First-principles data

compound & space group & experimental value & theory & heat of formation [eV per atom] \\
\hline
tetragonal Zr$_{2}$Si & I4/mmm & Zr2Si (CuAl2 type, I4/mcm): formation enthalpy = -50 kcal/mol (298 K) & PET-MAD-S 1.6 (machine-learned potential) & -0.72 \\